With MACE-MPA-0 (machine-learned potential), we obtain for cubic BaNbO₃ an isotropic shear modulus μ (Hill approximation) of 71.47 GPa, a Hill Young's modulus E_H of 186.1 GPa, a C11 of 287.0 GPa, a C12 of 90.88 GPa, a C44 of 57.71 GPa and a Voigt-Reuss-Hill Poisson ratio ν_VRH of 0.302.